[DFT (r2SCAN)] Ni2Pt5Zn (Pbam): Ni 3d partial density of states at the Fermi level per eV per Ni atom = 1.05, Pt 5d partial density of states at the Fermi level per eV per Pt atom = 0.61, Zn 3d partial density of states at the Fermi level per eV per Zn atom = 0.012
[DFT (r2SCAN)] YbB₂O₄ (Pbcn, No. 60): Yb 5d partial density of states at the Fermi level per eV per Yb atom = 0.001, Yb 4f partial density of states at the Fermi level per eV per Yb atom = 0.63, B 2p partial density of states at the Fermi level per eV per B atom = 0.001, O 2p partial density of states at the Fermi level per eV per O atom = 0.001
[DFT (r2SCAN)] intermetallic La₂Ru₂Zn (C2/c, No. 15): La 5d partial density of states at the Fermi level per eV per La atom = 0.30, La 4f partial density of states at the Fermi level per eV per La atom = 0.031, Ru 4d partial density of states at the Fermi level per eV per Ru atom = 0.37, Zn 3d partial density of states at the Fermi level per eV per Zn atom = 0.009
[DFT (r2SCAN)] La₅Fe₂B₆ (lanthanum iron boride) (R3̄m, No. 166): La 5d partial density of states at the Fermi level per eV per La atom = 0.54, La 4f partial density of states at the Fermi level per eV per La atom = 0.081, Fe 3d partial density of states at the Fermi level per eV per Fe atom = 0.64, B 2p partial density of states at the Fermi level per eV per B atom = 0.076
[r2SCAN+rVV10] Ba₅BiAs₂ (barium bismuth arsenide) (I4/mcm, No. 140): Ba 5d partial density of states at the Fermi level per eV per Ba atom = 0.047, Bi 6s partial density of states at the Fermi level per eV per Bi atom = 0.001, Bi 6p partial density of states at the Fermi level per eV per Bi atom = 0.011, As 4s partial density of states at the Fermi level per eV per As atom = 0.003, As 4p partial density of states at the Fermi level per eV per As atom = 0.029
[DFT (r2SCAN)] Ti₆In₂CO (Fm3̄m, No. 225): Ti 3d partial density of states at the Fermi level per eV per Ti atom = 0.77, In 5s partial density of states at the Fermi level per eV per In atom = 0.005, In 5p partial density of states at the Fermi level per eV per In atom = 0.088, C 2p partial density of states at the Fermi level per eV per C atom = 0.054, O 2p partial density of states at the Fermi level per eV per O atom = 0.057
[DFT (r2SCAN)] intermetallic CuZn (Pnma, No. 62): Cu 3d partial density of states at the Fermi level per eV per Cu atom = 0.084, Zn 3d partial density of states at the Fermi level per eV per Zn atom = 0.009
[DFT (r2SCAN)] LaV2Fe9 (R-3m): La 5d partial density of states at the Fermi level per eV per La atom = 0.27, La 4f partial density of states at the Fermi level per eV per La atom = 0.034, V 3d partial density of states at the Fermi level per eV per V atom = 1.06, Fe 3d partial density of states at the Fermi level per eV per Fe atom = 0.55
[DFT (r2SCAN)] HfZr6Ti (Amm2): Hf 5d partial density of states at the Fermi level per eV per Hf atom = 0.52, Zr 4d partial density of states at the Fermi level per eV per Zr atom = 0.68, Ti 3d partial density of states at the Fermi level per eV per Ti atom = 0.97
[DFT (r2SCAN)] ScPdSn (P-62c): Sc 3d partial density of states at the Fermi level per eV per Sc atom = 0.46, Pd 4d partial density of states at the Fermi level per eV per Pd atom = 0.11, Sn 5s partial density of states at the Fermi level per eV per Sn atom = 0.041, Sn 5p partial density of states at the Fermi level per eV per Sn atom = 0.21
[DFT (r2SCAN)] intermetallic FeNi₃Rh (P1, No. 1): Fe 3d partial density of states at the Fermi level per eV per Fe atom = 0.49, Ni 3d partial density of states at the Fermi level per eV per Ni atom = 0.83, Rh 4d partial density of states at the Fermi level per eV per Rh atom = 0.67
[DFT (r2SCAN)] CaPd2Al (R-3m): Ca 3d partial density of states at the Fermi level per eV per Ca atom = 0.31, Pd 4d partial density of states at the Fermi level per eV per Pd atom = 0.17, Al 3p partial density of states at the Fermi level per eV per Al atom = 0.55